When Mg₃₀CaSrO₃₂ (#123) is calculated with r²SCAN shifted to the HSE06 gap, the energy at which direct absorption first reaches 1 per micrometre is 6.20 eV, the calculated energy difference ΔE (absorption onset minus band gap) is 0.01 eV, the energy at which direct absorption first reaches 10 per micrometre is 6.80 eV, the direct optical absorption coefficient α at λ = 589 nm is 0.00 per μm and the theoretical maximum power conversion efficiency of a 0.5 μm thick solar cell from direct absorption is 0.0 %.

When RbKNiBr4 (P21/m) is calculated with r²SCAN+U+rVV10 shifted to the HSE06 gap, the energy at which direct absorption first reaches 1 per micrometre is 3.49 eV, the calculated energy difference ΔE (absorption onset minus band gap) is 0.06 eV, the energy at which direct absorption first reaches 10 per micrometre is 3.90 eV, the direct optical absorption coefficient α at λ = 589 nm is 0.00 per μm and the theoretical maximum power conversion efficiency of a 0.5 μm thick solar cell from direct absorption is 1.3 %.

When Y2WO6 (P212121) is calculated with r²SCAN shifted to the HSE06 gap, the energy at which direct absorption first reaches 1 per micrometre is 5.02 eV, the calculated energy difference ΔE (absorption onset minus band gap) is 0.01 eV, the energy at which direct absorption first reaches 10 per micrometre is 5.26 eV, the direct optical absorption coefficient α at λ = 589 nm is 0.00 per μm and the theoretical maximum power conversion efficiency of a 0.5 μm thick solar cell from direct absorption is 0.0 %.

When C₁₅H₁₄Br₂O₄ (#2) is calculated with r²SCAN+rVV10 shifted to the HSE06 gap, the energy at which direct absorption first reaches 1 per micrometre is 3.43 eV, the calculated energy difference ΔE (absorption onset minus band gap) is 0.04 eV, the energy at which direct absorption first reaches 10 per micrometre is 3.43 eV, the direct optical absorption coefficient α at λ = 589 nm is 0.00 per μm and the theoretical maximum power conversion efficiency of a 0.5 μm thick solar cell from direct absorption is 1.5 %.

When C₈H₁₃CdCl₂N₅O₄ (#2) is calculated with r²SCAN+rVV10 shifted to the HSE06 gap, the energy at which direct absorption first reaches 1 per micrometre is 4.47 eV, the calculated energy difference ΔE (absorption onset minus band gap) is 0.02 eV, the energy at which direct absorption first reaches 10 per micrometre is 4.55 eV, the direct optical absorption coefficient α at λ = 589 nm is 0.00 per μm and the theoretical maximum power conversion efficiency of a 0.5 μm thick solar cell from direct absorption is 0.0 %.

When PaK₂F₆ (#189) is calculated with r²SCAN shifted to the HSE06 gap, the energy at which direct absorption first reaches 1 per micrometre is 3.15 eV, the calculated energy difference ΔE (absorption onset minus band gap) is 0.00 eV, the energy at which direct absorption first reaches 10 per micrometre is 8.47 eV, the direct optical absorption coefficient α at λ = 589 nm is 0.00 per μm and the theoretical maximum power conversion efficiency of a 0.5 μm thick solar cell from direct absorption is 1.5 %.

When Ba₄B₈TeO₁₉ (#9) is calculated with r²SCAN shifted to the HSE06 gap, the energy at which direct absorption first reaches 1 per micrometre is 5.83 eV, the calculated energy difference ΔE (absorption onset minus band gap) is 0.18 eV, the energy at which direct absorption first reaches 10 per micrometre is 6.56 eV, the direct optical absorption coefficient α at λ = 589 nm is 0.00 per μm and the theoretical maximum power conversion efficiency of a 0.5 μm thick solar cell from direct absorption is 0.0 %.

When GaNaRb₂O₃ (#12) is calculated with r²SCAN shifted to the HSE06 gap, the energy at which direct absorption first reaches 1 per micrometre is 4.45 eV, the calculated energy difference ΔE (absorption onset minus band gap) is 0.19 eV, the energy at which direct absorption first reaches 10 per micrometre is 5.21 eV, the direct optical absorption coefficient α at λ = 589 nm is 0.00 per μm and the theoretical maximum power conversion efficiency of a 0.5 μm thick solar cell from direct absorption is 0.0 %.